fluorinated monoclinic HfO2(-111) surface (18.3 F/nm²), surface Hf atom (bonded to 4 F and 4 O; 2.2 Å below the adsorbate-free surface's top heavy atom) beside intact adsorbed BuSH, surface coverage 0.76 nm⁻² | r2SCAN ΔSCF on r2SCAN+rVV10 geometries (remark: its lab check passed, but had no case like this; the surface is metastable, as it has a lower form; a bond of the surface opens; less sure for a transition metal in a compound) | Hf 4f7/2 BE shift from the substrate signal: 0.96 eV | initial-state term of ΔEB(Hf 4f7/2) relative to the substrate line: 0.65 eV | final-state component of the Hf 4f7/2 CLS (referenced to the substrate line): 0.31 eV